Calculated properties

mBEEF predicts that ScNbN₂ (112̄0) (P6₃/mmc) (7.6 Å thick layer) has a work function Φ of 3.31 eV.

r2SCAN+rVV10 predicts that Ta₅Pd (101) (P4/mmm) (12.4 Å thick layer) has a work function Φ of 3.76 eV.

r2SCAN predicts that BaSrPtSi (112̄0) (R3m) (10.7 Å thick layer) has a work function Φ of 2.55 eV.

r2SCAN+D3(BJ) gives CaY₂As₂ (100) (P4/mbm) (3.9 Å thick layer) a work function Φ of 3.19 eV.

r2SCAN gives Ta₂MoMn (110) (P4/mmm) (4.4 Å thick layer) a work function Φ of 4.62 eV.

PBEsol predicts that V₂Pd₂C (101̄1) (R3̄m) (4.9 Å thick layer) has a work function Φ of 4.40 eV.

PBEsol gives CaPdAs₂ (001) (Cmcm) (4.6 Å thick layer) a work function Φ of 4.29 eV.

v2-sregTM gives NiAs-type TiSe (112̄0) (6.7 Å thick layer) a work function Φ of 4.08 eV.

vdW-DF3-opt1 predicts that the (100) surface of ZrPt8 (I4/mmm) (8.4 Å film) has a work function Φ of 5.59 eV.

r2SCAN predicts that Co₅Cu₂ (112̄0) (R3̄m) (3.7 Å thick layer) has a work function Φ of 4.33 eV.

PBEsol gives Zr₂MoCu (110) (P4/mmm) (4.7 Å thick layer) a work function Φ of 3.97 eV.

r2SCAN+SOC gives the (100) surface of Np (P4/nmm) (6.8 Å film) a work function Φ of 3.61 eV.

r2SCAN gives MgLa₂ (001) (Cmcm) (14.3 Å thick layer) (remark: doubtful: the cells may differ in a second way, such as a distortion that only some of them made, so their differences needn't come from the stated change) a work function Φ of 3.09 eV.

PBEsol gives Y₂SnC (112̄0) (P6₃/mmc) (3.6 Å thick layer) (remark: doubtful) a work function Φ of 2.61 eV.

PBEsol predicts that the (100) surface of CaPdPtGe2 (I-4m2) (4.3 Å film) has a work function Φ of 4.01 eV.

PBEsol predicts that the (100) surface of SrCo2Ga2 (I4/mmm) (8.3 Å film) has a work function Φ of 3.73 eV.

r2SCAN gives ZnAl₃ (010) (C2/m) (8.4 Å thick layer) a work function Φ of 3.91 eV.

r2SCAN predicts that Pd₃AuSn₆ (112̄0) (R3̄m) (4.4 Å thick layer) has a work function Φ of 4.40 eV.

BEEF-vdW gives the (100) surface of MnAu3 (I4/mmm) (8.0 Å film) a work function Φ of 4.95 eV.

PBEsol gives Mg₄Zr₅ (100) (I4/mmm) (4.7 Å thick layer) a work function Φ of 3.51 eV.

HSE06 predicts that the (100) surface of HfPtPd2 (I4/mmm) (9.9 Å film) has a work function Φ of 4.27 eV.

PBEsol predicts that NiCuTe (110) (F4̄3m) (4.1 Å thick layer) has a work function Φ of 4.75 eV.

r2SCAN predicts that Sc₅TiAs₆ (010) (C2/m) (17.0 Å thick layer) has a work function Φ of 3.80 eV.

r2SCAN predicts that the (010) surface of Li3OsO4 (C2/m) (7.2 Å film) (remark: not the ground state) has a work function Φ of 4.93 eV.

PBEsol gives Ba₅CaMg₄ (101) (P4/mmm) (8.4 Å thick layer) a work function Φ of 2.63 eV.

PBEsol predicts that SrAg₂Bi₂ (100) (P4/nmm) (9.5 Å thick layer) has a work function Φ of 3.94 eV.

PBEsol predicts that Ta₂NbW₂Mo₄ (100) (C2/m) (19.3 Å thick layer) has a work function Φ of 4.33 eV.

AM05 gives Zr₂Mo₃Si₄ (010) (P2₁/c) (6.7 Å thick layer) a work function Φ of 3.34 eV.

GAM predicts that ScCuB (100) (Cmcm) (6.8 Å thick layer) has a work function Φ of 3.77 eV.

PBEsol gives the (010) surface plane of Rh₂O₃(II) (10.3 Å thick layer) a work function Φ of 5.54 eV.

HISS gives Ta₄FeCo (100) (I422) (9.0 Å thick layer) a work function Φ of 3.37 eV.

v2-sregTM predicts that a (001) film of ZrNb2Mo2 (about 9 Å thick (on the ordered crystal's own axes), with W for the outermost Mo) has a work function Φ of 4.64 eV.